According to r2SCAN meta-GGA, an NbOI2-type monolayer of NbOI2 (in a form with no polar shift, on its own relaxed lattice) (remark: not checked against measurements) has a relative energy (polar phase set to zero) of 18.63 meV per 8-atom cell. At the DFT-LDA level, the NbOI2-type NbOBr2 monolayer (+4% biaxial strain, nonpolar reference structure in the polar cell) (remark: not checked against measurements) shows a relative energy (polar phase set to zero) of 160.30 meV per 8-atom cell. At the DFT-LDA level, the NbOI2-type NbOCl2 monolayer (in a form with no polar shift, on its own relaxed lattice) (remark: not checked against measurements) shows a relative energy (polar phase set to zero) of 1.65 meV per 8-atom cell.